Simulation summary

1. KLi<sub>6</sub>BiO<sub>6</sub> (R-3m), neutral Li vacancy, 28-atom simulation cell, with respect to the elemental phases: DFT-HSE06 (remark: doubtful: it includes the strain energy of another functional's geometry) defect formation energy 5.18 eV
2. V<sub>2</sub>O<sub>5</sub> (Cc), neutral O vacancy (site 5 of 5), 28-site supercell, μ_V at the V-rich limit: DFT-PBEsol defect formation energy -1.29 eV
3. Ba<sub>4</sub>IrCuZn<sub>2</sub> (P-6m2), neutral Cu vacancy, 32-atom simulation cell, with respect to the elemental phases: PET-OMat-S (machine-learned potential) defect formation energy 0.35 eV
4. MnFe4CoNi2 (P2/m), neutral Mn-on-Co antisite, 32-atom cell, from the pure elements: PET-OMat-S (machine-learned potential) defect formation energy 0.23 eV
5. CsRbK<sub>2</sub>Cl<sub>4</sub> (P2/m), neutral Rb on the Cs site, 32-atom simulation cell, with respect to the elemental phases: DFT-HSE06 (remark: doubtful: it includes the strain energy of another functional's geometry) defect formation energy -0.04 eV
6. TiCoAl<sub>5</sub> (P4/mmm), neutral Ti vacancy, 28-atom simulation cell, with respect to the elemental phases: DFT (LDA) (remark: doubtful: it includes the strain energy of another functional's geometry) defect formation energy 1.66 eV
7. In<sub>4</sub>Ga<sub>2</sub>Te<sub>3</sub>Se<sub>3</sub> (P3m1), neutral Se vacancy (site 3 of 3), 36-atom simulation cell, with respect to the elemental phases: r2SCAN-L (remark: doubtful: it includes the strain energy of another functional's geometry) defect formation energy 2.55 eV
8. Ti<sub>2</sub>RuZn (P4/mmm), neutral interstitial H, 32-atom simulation cell, with respect to the elemental phases: PET-MAD-S 1.6 (machine-learned potential) defect formation energy 0.09 eV
9. MgAu<sub>2</sub>Sn (P4/mmm), neutral interstitial B, 32-atom simulation cell, with respect to the elemental phases: DFT-HSE06 (remark: doubtful: it includes the strain energy of another functional's geometry) defect formation energy 2.49 eV
10. Ru<sub>6</sub>Al<sub>5</sub>P (Immm), neutral Ru vacancy (next to 7 Al, 1 P and 6 Ru), 24-atom simulation cell, with respect to the elemental phases: DFT-PBEsol defect formation energy 1.80 eV
11. RuFeP<sub>4</sub> (P2/m), neutral Fe vacancy, 24-atom simulation cell, with respect to the elemental phases: DFT (LDA) (remark: doubtful: it includes the strain energy of another functional's geometry) defect formation energy 4.15 eV
12. MgZn<sub>5</sub>SSe<sub>5</sub> (Pm), neutral Mg on the Zn site (site 4 of 5), 24-atom simulation cell, with respect to the elemental phases: DFT-HSE06 defect formation energy -1.03 eV
13. Ga<sub>7</sub>AsSb<sub>6</sub> (Imm2), neutral As on the Sb site (site 2 of 3), 28-atom simulation cell, with respect to the elemental phases: PBEsol+D3(BJ) (remark: doubtful: it includes the strain energy of another functional's geometry) defect formation energy -0.11 eV
14. Y8GaGe3Te4 (R-3m), neutral Te-on-Y antisite (next to 3 Ge and 3 Te), 32-atom cell, from the pure elements: DFT (LDA) (remark: doubtful: it includes the strain energy of another functional's geometry) defect formation energy 2.41 eV
15. CoPtF<sub>6</sub> (P-31c), neutral Co vacancy, 48-atom simulation cell, with respect to the elemental phases: DFT-PBEsol defect formation energy 2.76 eV
16. ScAuSi (P-6m2), neutral Au on the Sc site (site 2 of 2), 24-atom simulation cell, with respect to the elemental phases: SevenNet-l3i5 (machine-learned potential) defect formation energy 2.17 eV
17. ScAl<sub>5</sub>N<sub>6</sub> (P3m1), neutral Al vacancy (site 4 of 5), 48-atom simulation cell, with respect to the elemental phases: DFT-PBEsol (remark: doubtful) defect formation energy 9.15 eV
18. PrCu2Ge2 (I4/mmm), neutral Pr vacancy, 25-atom cell, from the pure elements: DFT-PBEsol defect formation energy 4.06 eV
19. GeSi<sub>5</sub> (P-6m2), neutral Si on the Ge site, 48-site supercell, μ_Si at the Si-rich limit: DFT-PBEsol defect formation energy 0.11 eV
20. Mg<sub>2</sub>Ir<sub>2</sub>Al (Immm), neutral Ir vacancy, 30-atom simulation cell, with respect to the elemental phases: SevenNet-0 (machine-learned potential) defect formation energy 1.14 eV
21. Pd3Cu5 (Cmmm), neutral Cu vacancy (site 3 of 3), 32-atom cell, Pd-rich: SevenNet-l3i5 (machine-learned potential) defect formation energy 0.85 eV
22. YAg<sub>7</sub>Al<sub>5</sub> (C2), neutral Ag on the Al site (site 3 of 3), 26-atom simulation cell, with respect to the elemental phases: TM (remark: doubtful: it includes the strain energy of another functional's geometry) defect formation energy 0.30 eV
23. MnPd<sub>6</sub>Bi (P4/mmm), neutral Pd vacancy (next to 4 Bi and 8 Pd), 32-atom simulation cell, with respect to the elemental phases: PET-OMat-S (machine-learned potential) defect formation energy 0.58 eV
24. W<sub>2</sub>Mo<sub>2</sub>GeSi<sub>7</sub> (Cm), neutral Si vacancy (next to 2 Mo, 5 Si and 3 W), 36-atom simulation cell, with respect to the elemental phases: DFT-PBEsol defect formation energy 2.95 eV